formula	space group	case	functional	result
Aurivillius-phase SrBi2Ta2O9	Cmc21	C on Sr's site	DFT (r2SCAN)	Q_Bader(C), q = +2 2.27 e; Q_Bader(C), q = 0 1.25 e
α-Ga2O3	#167	C-for-O substitution (CO)	DFT (r2SCAN)	Q_Bader(C), q = +6 2.35 e